Calculated properties

Task: estimate the r²SCAN result for a-Ti17.4Hf12.5Nb3O67.2 (remark: a learned potential made the glass).
Answer: static dielectric constant 26.059